Task: estimate the DFT (PBE) result for cubic InTa<sub>3</sub> (Fm-3m, no. 225).
Answer: V/N 19 Å^3/atom

Q: What does PET-OMAD-S (machine-learned potential) give for Al4In4Sb7As (Fmm2)?
A: The V/N is 31 Å^3/atom.

Task: estimate the MACE-MPA-0 (machine-learned potential) result for monoclinic Al<sub>5</sub>In (C2/m, no. 12).
Answer: V/N 18 Å^3/atom

Q: What does PET-MAD-S 1.6 (machine-learned potential) give for Pt10AuAlAs2 (Pmmm)?
A: The V/N is 16 Å^3/atom.